Computed values

Calculations on In2S2Te (R3m) with optB88-vdW yield a cell volume per atom of 26.2 Å^3/atom.

With GGA-PBEsol, we obtain for Ta$_{5}$NbMo$_{6}$ (Immm) (ε$_{biax}$ = -1.5% in the (100) plane) a cell volume per atom of 16.1 Å^3/atom.

With GGA-PBEsol, we obtain for BaCaBiBr (R$\bar{3}$m) a cell volume per atom of 38.2 Å^3/atom.

Calculations on FeRh$_{4}$Zn$_{2}$Sn (P4/mmm) with r2SCAN meta-GGA yield a cell volume per atom of 14.1 Å^3/atom.

Calculations on Y5AsSe4 (Immm) with r2SCAN meta-GGA yield a cell volume per atom of 24.1 Å^3/atom.

Calculations on La2Ru3CoGa4 (P-4m2) with HSE12s yield a cell volume per atom of 18.5 Å^3/atom.

With PET-MAD-S 1.6 (machine-learned potential), we obtain for Ag$_{3}$Sn$_{5}$ (Cm) a cell volume per atom of 24.0 Å^3/atom.

With rev-vdW-DF2, we obtain for Hf4ZrS8Te2 (C2/m) (at 2 GPa) a cell volume per atom of 22.9 Å^3/atom.